Simulation summary

DFT-PBEsol run on La2 Ni1 O6 Ru1 [P4/mmm, No. 123] finished: ΔH_f = -2.22 eV per atom